First-principles data

Calculations on interstitial H in Zn7P10 (space group Fdd2) (in the growth that favours it most) with r2SCAN with HSE06 band edges yield an energy of formation for net charge +1 with the electron chemical potential at the VBM of 0.10 eV and an energy of formation for net charge -1 with the electron chemical potential at the VBM of 3.19 eV.